DFT results

r2SCAN predicts that CeHfN2 in R-3m, #166 has a mean surface energy of the equilibrium shape of 1.32 J/m², a share of the equilibrium shape on its main form of face of 98 %, a flatness of the equilibrium shape of 1, an elongation of the equilibrium shape of 1.04, a sphericity of the equilibrium shape of 0.82 and a formation energy of a 5 nm particle of -1.710 eV per atom.